Q: What does HSE06 on r2SCAN geometries give for an O atom (bonded to 1 In, 1 Ga and 1 Zn; 3.60 Å from the defect) at an O vacancy (charge +2; the missing O was bonded to 1 In and 2 Zn; nearest metals Zn at 2.2 Å, In at 2.4 Å, Zn at 3.0 Å, Ga at 3.1 Å and Ga at 3.2 Å) in low-density amorphous InGaZnO₄ (5.24 g/cm³) (remark: such values missed their lab check; a learned potential made the glass)?
A: The ¹⁷O quadrupolar coupling constant C_Q is 4.48 MHz.

Q: What does HSE06 on r2SCAN geometries give for an O atom (bonded to 2 Ga at 1.80 to 1.81 Å) in Ga₂O₃ (amorphous) (defect-free, quenched sample 2) (remark: such values missed their lab check; a learned potential made the glass)?
A: The ¹⁷O quadrupolar coupling constant C_Q is -6.94 MHz.

Task: estimate the LAK on r2SCAN geometries result for an O atom (bonded to 3 Ga; 2.98 Å from the defect) at interstitial H (charge -1; as H on metal; nearest metals Zn at 1.6 Å, Zn at 1.7 Å, Zn at 2.9 Å, Ga at 3.0 Å and Zn at 3.2 Å) in amorphous Ga-Zn-O with Ga:Zn = 1:2 (remark: such values missed their lab check; a learned potential made the glass; usually not the lowest form at this charge).
Answer: ¹⁷O quadrupolar coupling constant C_Q 5.74 MHz

Task: estimate the DFT (r2SCAN) result for an O atom (bonded to 1 In, 1 Ga and 2 Zn; 3.03 Å from the defect) at an O vacancy holding one H (charge -1; as H on metal; the missing O was bonded to 2 In and 1 Ga; nearest metals In at 1.4 Å, In at 1.8 Å, Ga at 2.3 Å, Zn at 3.4 Å and Zn at 3.4 Å) in In-Ga-Zn oxide (amorphous, 1:3:2 metal atomic ratio) (remark: such values missed their lab check; a learned potential made the glass; metals trap two of the electrons, and in HSE06 such forms are almost never as stable as charge +1).
Answer: ¹⁷O quadrupolar coupling constant C_Q -3.50 MHz and EFG tensor asymmetry 0.77

Task: estimate the DFT (r2SCAN) result for an O atom (bonded to 3 In and 1 Ga; 3.91 Å from the defect) at interstitial H (charge -1; as a hydroxyl; nearest metals Ga at 2.4 Å, In at 2.5 Å, Ga at 3.0 Å, In at 3.3 Å and Ga at 3.3 Å) in In-Ga-Zn oxide (amorphous, 1:2:1 metal atomic ratio) (remark: such values missed their lab check; a learned potential made the glass; metals trap two of the electrons, and in HSE06 such forms are almost never as stable as charge +1; includes a lasting rearrangement of the glass).
Answer: ¹⁷O quadrupolar coupling constant C_Q 3.90 MHz and EFG tensor asymmetry 0.71

Task: estimate the HSE06 on r2SCAN geometries result for an O atom (bonded to 3 In and 1 Zn; 3.18 Å from the defect) at an O vacancy (charge 0; the missing O was bonded to 3 In and 1 Zn; nearest metals In at 1.7 Å, In at 1.8 Å, In at 2.7 Å, Zn at 2.7 Å and In at 3.6 Å) in In-Ga-Zn oxide (amorphous, 5:1:3 metal atomic ratio) (remark: such values missed their lab check; a learned potential made the glass).
Answer: ¹⁷O quadrupolar coupling constant C_Q 3.42 MHz

Task: estimate the DFT (r2SCAN) result for an O atom (bonded to 3 In; 2.93 Å from the defect) at an O vacancy (charge 0; the missing O was bonded to 3 In and 1 Zn; nearest metals Zn at 1.6 Å, In at 1.9 Å, In at 2.5 Å, In at 2.9 Å and In at 3.1 Å) in In-Ga-Zn oxide (amorphous, 3:1:2 metal atomic ratio) (remark: such values missed their lab check; a learned potential made the glass; it may ionize in a larger cell).
Answer: ¹⁷O quadrupolar coupling constant C_Q 5.53 MHz and EFG tensor asymmetry 0.48

Q: What does DFT (r2SCAN) give for an O atom (bonded to 1 In and 2 Ga; to 2 In and 2 Ga without the defect; 1.88 Å from the defect) at interstitial H (charge -1; as a hydroxyl; nearest metals In at 2.4 Å, In at 2.5 Å, Ga at 2.8 Å, In at 2.9 Å and In at 3.0 Å) in amorphous In-Ga-O with In:Ga = 1:1 (remark: such values missed their lab check; a learned potential made the glass; it may ionize in a larger cell; metals trap two of the electrons, and in HSE06 such forms are almost never as stable as charge +1; includes a lasting rearrangement of the glass)?
A: The ¹⁷O quadrupolar coupling constant C_Q is -2.49 MHz and the EFG tensor asymmetry is 0.73.

Q: What does DFT (r2SCAN) give for an O atom (bonded to 3 In and 1 Zn; 2.79 Å from the defect) at interstitial H (charge -1; as H on metal; nearest metals Zn at 1.6 Å, Ga at 1.8 Å, In at 3.0 Å, In at 3.2 Å and Zn at 3.3 Å) in amorphous In-Ga-Zn oxide (In:Ga:Zn = 2:1:1) (remark: such values missed their lab check; a learned potential made the glass; usually not the lowest form at this charge)?
A: The ¹⁷O quadrupolar coupling constant C_Q is 2.74 MHz and the EFG tensor asymmetry is 0.32.